Simulation summary

formula  symmetry  case  theory  remark  result  measured
Na2O2Zn  P21/c, no. 14  point defect O_i[0], 40-atom supercell, referenced to the pure elements  r2SCAN  -  E_f 0.47 eV  -
OY4  Pm-3m, no. 221  point defect F_O, on 1 of 8 sublattice sites  r2SCAN+D3(BJ)  -  N(E) within ~0.4 eV of E_F 1.145 states/eV per atom  -
Ag4AlCdIn2La2  P4mm, no. 99  -  revTPSS  -  N(E) within ~0.4 eV of E_F 0.679 states/eV per atom  -
Cl6NaRb2Rh  P-3m1, no. 164  (10-10) slab, film thickness 18.0 Å  HSE06  -  surface energy σ 0.10 J/m2  -
Ru3Sc4Si  P4/mmm, no. 123  (110) slab, film thickness 6.9 Å  r2SCAN  -  average nearest-neighbour interatomic distance 2.693 Å; slab thickness between the outermost nuclei 5.165 Å; shortest interatomic distance d_min 2.618 Å  -
ZnCN2 (zinc carbodiimide)  C2, no. 5  point defect Ge_N, on 1 of 16 sublattice sites  r2SCAN  -  ΔE_sub 3.99 eV  -
F6MgMnRb2  P4/mmm, no. 123  point defect Ca_Mg, on 1 of 4 sublattice sites  DD-r2SCANH  not the ground state  calculated width of the largest electronic gap close to E_F 8.391 eV; calculated E_LUMO − E_HOMO 8.391 eV; total spin magnetic moment of the cell 20 μ_B; largest atomic spin magnetic moment 4.485 μ_B  -
MoFePtNi  -  (100) film, about 7 Å thick, with Ru for the outermost Fe  PBEsol  -  N(E) within ~0.2 eV of E_F 1.134 states/eV per atom; spin polarization near E_F -9.57 %; largest atomic spin magnetic moment 2.075 μ_B  -
MgO6Si2Zn  C2/c, no. 15  -  PBEsol  -  v_t (polycrystal) 4.058 km s⁻¹; Debye characteristic temperature from elastic data 602.9 K  -
AsPSr2Zn  -  thin film exposing the (100) face, thickness: approx. 14 Å, indexing: ordered cell, substitution: Bi for outermost P  HSE06  -  calculated band gap 0.00 eV  -
Li6UO6 (hexalithium uranate)  R-3m, no. 166  point defect Cl_O, on 1 of 24 sublattice sites  SevenNet-l3i5+D3(BJ) (machine-learned potential)  -  ΔE_sub 1.58 eV  -
La3S8Y5  R-3m, no. 166  point defect Te_S (next to 2 La and 4 Y), on 1 of 16 sublattice sites  vdW-DF3-opt1  doubtful: it includes the strain energy of another functional's geometry  ΔE_sub 2.10 eV  -
Ni2AgCuAl6  P3m1  -  r2SCAN  -  E_f -0.37 eV/atom  -
TaS2  R-3m  In substituting for Ta, 1 in 8  optB88-vdW  doubtful: it includes the strain energy of another functional's geometry  ΔE_sub 2.76 eV  -
AlCaMgPt2  I-4m2, no. 119  (100) slab, film thickness 6.1 Å  r2SCAN  -  average nearest-neighbour interatomic distance 2.609 Å; slab thickness between the outermost nuclei 4.310 Å; shortest interatomic distance d_min 2.459 Å  -
V5S8 (pentavanadium octasulfide)  C2/m, no. 12  point defect P_V (site 1 of 3), 20% P doping  BLYP  -  N(E) within ~0.4 eV of E_F 0.630 states/eV per atom; spin polarization near E_F 28.75 %; total spin magnetic moment of the cell 5.926 μ_B; largest atomic spin magnetic moment 1.287 μ_B  -
HfFeNi4  R3m  -  PBEsol+DMFT  -  max. long-lived d moment (PM state) 2.145 μ_B; maximum short-time (τ = 0) d-shell moment 2.487 μ_B  -
Br6Tl2Zr  -  thin film exposing the (001) face, film thickness ~12 Å, plane indexed on the ordered lattice  HSE06  -  calculated band gap 3.52 eV  -
Se2TeZn3  P3m1, no. 156  point defect Br_Se (site 1 of 2), on 1 of 8 sublattice sites  LDA  doubtful: it includes the strain energy of another functional's geometry  ΔE_sub 1.00 eV  -
Al3As5Ga3N  Pm, no. 6  -  r2SCAN+D3(BJ)  -  N(E) within ~0.4 eV of E_F 0.019 states/eV per atom  -
wolframite-type indium orthovanadate  -  point defect Al_V, on 1 of 4 sublattice sites  PBEsol  -  total spin magnetic moment of the cell 2 μ_B; largest atomic spin magnetic moment 0.392 μ_B  -
InGaSb2  Pmc21  -  HISS  -  calculated band gap 0.64 eV  Ga0.5In0.5Sb (alloy, F-43m): band gap 0.34 eV
K₂HfH₆  No. 189  Rb-on-K substitution, 8.33% Rb  mBEEF  -  calculated width of the largest electronic gap close to E_F 4.336 eV; calculated E_LUMO − E_HOMO 4.336 eV  -
MoSTe  -  point defect W_Mo (8-fold site) in a sheet, on 1 of 12 sublattice sites  PBEsol  -  VBM depth below vacuum 5.17 eV  -
Ca4Ag2InGa  R-3m  -  LDA  doubtful: it includes the strain energy of another functional's geometry  E_f -0.42 eV/atom  -
Al6Cu5Rh  Cmmm, no. 65  (010) slab, film thickness 6.3 Å  optB88-vdW  -  work function φ 4.72 eV  -
beta-SeO2  Pmc21  Fe substituting for Se (site 1 of 2), 25% Fe  DD-r2SCANH  -  calculated width of the largest electronic gap close to E_F 2.959 eV; calculated E_LUMO − E_HOMO 2.959 eV; total spin magnetic moment of the cell 4 μ_B; largest atomic spin magnetic moment 3.497 μ_B  -
CNbSnTi  P-3m1, no. 164  -  r2SCAN  -  N(E) within ~0.4 eV of E_F 0.485 states/eV per atom  -
Al2AuZr2  C2/m, no. 12  point defect Pd_Au, 16.7% Pd doping  HSE06  -  N(E) within ~0.4 eV of E_F 0.438 states/eV per atom  -
kesterite-type CZGeS  -  point defect Na_Zn, on 1 of 4 sublattice sites  HSE06  -  calculated width of the largest electronic gap close to E_F 1.978 eV; calculated E_LUMO − E_HOMO 0.000 eV  undoped Cu2ZnGeS4 (kesterite, I-4): band gap 1.85 eV (direct)
Ge7Si5Sn2  I-4m2, no. 119  point defect Sb_Ge (site 1 of 4), on 1 of 14 sublattice sites  MACE-MPA-0 (machine-learned potential)  -  ΔE_sub 0.47 eV  -
Pt8Sr3Y  Cm, no. 8  point defect V_Pt[0] (site 4 of 4), 36-atom supercell, referenced to the pure elements  HSE06  doubtful: it includes the strain energy of another functional's geometry  E_f 2.22 eV  -